Simulation summary

compound; space group; theory; result
orthorhombic Ti3NbC3; Cmcm; DFT (r2SCAN); elastic Debye temperature 736.1 K
tetragonal UAu2B2C; I4/mmm; PBEsol+SOC; net moment 0.00 μB per atom